DFT results

HSE06 hybrid DFT gives the neutral O vacancy (V_O) (site 1 of 4) in MgZn₆O₇ (Imm2, orthorhombic) (calculated in a cell of 28 atoms) a calculated widest band gap in the vicinity of the Fermi level of 1.969 eV and a calculated HOMO-LUMO energy gap ΔEHL of 1.969 eV.
PBEsol+SOC gives a (0001) film of Co₃Pd (about 8 Å thick, with copper in place of the outermost palladium) a vacuum work function of 4.99 eV.